Computed values

compound, symmetry, method, remark, ΔE_mix vs. C2/m La5Nb2O12 and C2/m La5Ta2O12 [meV/atom]
La5NbO12Ta, "C2, monoclinic", BEEF-vdW, doubtful: it includes the strain energy of another functional's geometry, -2.992